First-principles data

## Ba6PdPtAu [P-31c]
r²SCAN results
DOS at the Fermi level (SOC included): 0.58 per eV per atom

## hexagonal Al$_{3}$CoIrNiZr$_{3}$ [#174]
r²SCAN results
volume: 16 Å^3/atom

## La2PtCu3Ga4 [P-4m2]
r²SCAN results
avg. Bader charge (La): 1.56 e
avg. Bader charge (Pt): -1.27 e
avg. Bader charge (Cu): -0.50 e
avg. Bader charge (Ga): -0.09 e

## CaLa3P4 [Pm-3m]
r2SCAN+rVV10 results
spectral position of the reflectivity minimum: 620 nm
reflectance at the dip minimum: 24 %

## MnCmTeO6 [C2/c]
r2SCAN+U results
E$_{hull}$: 0.0 meV per atom
D$_{calc}$: 7.41 g/cm³
net magnetisation: 0.00 μB per formula unit
formation energy with SOC: -2.175 eV atom⁻¹

## monoclinic La$_{2}$Rh$_{2}$Sc$_{3}$ [#12]
r²SCAN results
⟨V$_{Bader}$⟩(La): 28.5 Å³
⟨V$_{Bader}$⟩(Sc): 16.4 Å³
⟨V$_{Bader}$⟩(Rh): 32.4 Å³

## trigonal CGe$_{2}$NZr$_{4}$ [#164]
r²SCAN results
reflectance (λ = 450 nm): 52 %
reflectance (λ = 550 nm): 49 %
reflectance (λ = 633 nm): 49 %
reflectance (λ = 650 nm): 50 %

## monoclinic Ge$_{3}$PdSc$_{3}$ [#12]
r²SCAN results
L*: 74
a* coordinate in CIELAB color space: -1
CIELAB b* (+ yellow, − blue): 2
C* (CIELAB color): 2

## tetragonal Ca$_{2}$GaOY [#123]
r²SCAN results
Fermi-level DOS projected onto Ca 3d orbitals (per eV per Ca atom): 0.092
Fermi-level DOS projected onto Y 4d orbitals (per eV per Y atom): 0.17
Fermi-level DOS projected onto Ga 4s orbitals (per eV per Ga atom): 0.002
Fermi-level DOS projected onto Ga 4p orbitals (per eV per Ga atom): 0.050
Fermi-level DOS projected onto O 2p orbitals (per eV per O atom): 0.001

## orthorhombic BaBiPtSb [#63]
r2SCAN+rVV10 results
interband ε$_{2}$ at 0.5 eV: 41
interband ε$_{2}$ at 0.75 eV: 32
interband ε$_{2}$ at 1 eV: 21
interband ε$_{2}$ at 1.25 eV: 17
interband ε$_{2}$ at 1.5 eV: 16
interband ε$_{2}$ at 2 eV: 17

## triclinic CrF$_{6}$Li$_{2}$Mn [#1]
r2SCAN+U results
magnetisation μ$_{0M}$: 0.10 T

## cubic B$_{3}$Eu$_{4}$LiN$_{6}$ [#229]
r²SCAN results
avg. Bader charge (Li): 0.91 e
avg. Bader charge (Eu): 1.51 e
avg. Bader charge (B): 2.06 e
avg. Bader charge (N): -2.19 e

## monoclinic F$_{11}$Mn$_{6}$O [#8]
r2SCAN+U results
ΔH$_{f}$: -2.8 eV atom⁻¹

## orthorhombic Ba$_{4}$CoO$_{10}$Ti$_{2}$ [#64]
r2SCAN+U results
magnetisation μ$_{0M}$: 0.047 T

## tetragonal CrV$_{2}$W [#123]
r²SCAN results
unscreened Drude plasma frequency ħω_p: 5.67 eV
lowest unscreened intraband plasma energy over electric-field directions: 4.24 eV
lowest plasmon energy: 11.83 eV
fraction of incident sunlight absorbed by an opaque specimen: 38 %
light transmittance τ$_{v}$ of a 10 nm layer: 13 %
hyperbolic bandwidth: 0.00 eV

## triclinic C$_{26}$H$_{32}$Cl$_{2}$N$_{4}$NiO$_{2}$ [#2]
r2SCAN+rVV10 results
m*$_{DOS}$ (electrons): 6.8 mₑ
conduction band effective density of states N$_{c}$ at 300 K: 4.4e+20 per cm³
energy distance to the next-lowest conduction band with the same spin orientation: 0.38 eV
opposite-spin CB edge relative to the overall CB minimum: 0.85 eV
m$_{h}$: 2.7 mₑ
hole DOS mass m$_{dh}$: 2.8 mₑ